Simulation summary

Re5 Ta4 Ti1 (P4/mmm, no. 123), with the lattice vectors of TiTa4Mn5; LAK; average DOS within approximately ±0.2 eV of the Fermi level: 0.409 states/eV per atom
Hg1 S1 Se1 Zn1 (P3m1, no. 156), (10-10) plane strained biaxially by -4.5%; HSE06; calculated VBM–CBM gap: 1.19 eV
Co1 Ga1 Mg1 O4 (Imma, no. 74); MACE-MPA-0 (machine-learned potential) (remark: without LO-TO splitting); highest phonon wavenumber at q = 0 (without LO–TO splitting): 629 cm^-1
Pt6 S1 Te5 (R32, no. 155), with the lattice vectors of Pd6Te5S; HSE06; average DOS within approximately ±0.4 eV of the Fermi level: 0.429 states/eV per atom
AgSb2F12 (P-1); rVV10; bulk modulus: 20 GPa
Cs1 Se2 Ti1 (C2/c, no. 15), (100) plane strained biaxially by -3%; PBEsol; largest local spin magnetic moment μ_spin: 0.815 μB; ΔE vs. the undeformed cell: 7.639 meV per atom; ⟨σ_∥⟩ (tension positive): -1.165 GPa
Al2 As2 In1 Sb1 (Cm, no. 8); AFQMC; atomisation energy per atom: 3.510 eV per atom
Ag4Sn3Se8 (R-3m), -1.6% biaxial strain in the (11-20) plane; MACE-MPA-0 (machine-learned potential); ΔE vs. the undeformed cell: -1.646 meV per atom; ⟨σ_∥⟩ (tension positive): -1.047 GPa
CaIn2SnO6 (R-3); SevenNet-0 (machine-learned potential); E_f: -1.93 eV per atom
PdZrF6 (R-3), at 3 GPa; r2SCAN; average volume per atom: 13.5 Å³ per atom
Ag2 Br6 Ir1 (R-3, no. 148), with the lattice vectors of Ag2IrCl6; r2SCAN+D3(BJ); mean NN distance: 2.506 angstrom; mean distance between the Br site and its first-shell neighbors: 2.455 angstrom
C2 Cu1 F6 O6 S2 (P-1, no. 2), [010] axis strained by -1.5%, remaining dimensions unchanged; r2SCAN+D3(BJ); calculated VBM–CBM gap: 0.89 eV
Ag1 Au6 Pt1 (I4/mmm, no. 139); MACE-MPA-0 (machine-learned potential); E_f: 0.00 eV per atom
Au3Ag (Pmm2); RPA@PBEsol (remark: doubtful: it includes the strain energy of another functional's geometry); E_f: -0.02 eV per atom
Mg5 O6 Ta1 (C2/m, no. 12); PET-OMat-S (machine-learned potential) (remark: without LO-TO splitting); highest phonon wavenumber at q = 0 (without LO–TO splitting): 528 cm^-1
1T-palladium ditelluride, +0.75% shear, axes [0001] and [1-100]; OFR2; calculated VBM–CBM gap: 0.00 eV; vs expt.: unstrained PdTe2 (C6, P-3m1): band gap 0 eV (a metal, no gap)
Br1 Ca3 Cl2 Sb1 (P4/mmm, no. 123); HSE06; E_f: -1.96 eV per atom
CoAu2CuGe2 (C2/m), on the lattice of CoAu2CuSn2; PBEsol; mean NN distance: 2.653 angstrom; Ge-site bond length averaged over the 9 nearest neighbours: 2.761 angstrom
Bi4 Br2 Ru1 (I4/m, no. 87); rev-vdW-DF2 (remark: doubtful: the cell's symmetry or starting geometry may have kept it from a lower structure); electron effective mass: 0.52 mₑ
Cd3 Hg3 S1 Se5 (P3m1, no. 156); PET-OMat-S (machine-learned potential); E_f: -0.39 eV per atom
Al1 Co1 Cu1 Ru1 (P4mm, no. 99); r2SCAN; lowest zone-center optical phonon frequency (negative if imaginary): 178.8 cm^-1
C26H16O2 (P2_1/c, no. 14), +3% biaxial strain parallel to (010), zero out-of-plane strain; non-SCC DFTB+LJ (tight binding); calculated minimum direct band gap: 2.518 eV
Cd5 Mg2 O7 (Imm2, no. 44); PBEsol; calculated VBM–CBM gap: 0.27 eV
Se8 Zn9 (Fm-3m, no. 225); PBEsol; theoretical density: 5.327 g/cc; mean NN distance: 2.505 angstrom; cell length a: 11.50 angstrom; mean distance between the Zn site and its first-shell neighbors: 2.695 angstrom
Ni5CuIn4 (P4/mmm); r2SCAN; E_f: -0.08 eV per atom
Ca6 Eu1 (R-3, no. 148), (0001) plane strained biaxially by +1.2%; HSE06 (remark: doubtful: the average over energy may be far from the value at the Fermi level itself, and can even change the other way); average DOS within approximately ±0.2 eV of the Fermi level: 0.999 states/eV per atom
C18H18Br2N2O2 (P-1, no. 2), pressure: 1 GPa; mTASK; m_h* (harmonic average over directions): 3.310 mₑ
Hf1 Mn1 Sb2 (P-3m1, no. 164); r2SCAN; bulk modulus: 67 GPa
TiMoAuAl5 (Pmm2); r2SCAN-L; E_f: -0.35 eV per atom
Ga1 In3 S1 Se3 (R3m, no. 160); r2SCAN+D3(BJ); cell length a: 3.914 angstrom; lattice parameter c: 49.68 angstrom; theoretical density: 5.164 g/cc; mean NN distance: 2.569 angstrom; smallest first-neighbour distance of selenium: 2.510 angstrom; d_max from Se to its first coordination shell: 2.620 angstrom
Ag2 Bi1 Cl4 S2 Sb1 (Amm2, no. 38); rev-vdW-DF2; photon energy at which the absorption coefficient reaches 10 μm⁻¹: 2.247 eV; reflectivity R(λ = 589 nm): 31.56 %; n(589 nm): 3.541; extinction coefficient at 589 nm: 0.271; n(193 nm): 1.462; extinction coefficient at 193 nm: 1.473
magnesium fluoride (MgF2) (Cmce, no. 64); evGW@r2SCAN; calculated VBM–CBM gap: 12.90 eV; vs expt.: MgF2 (P42/mnm): band gap 12.2 eV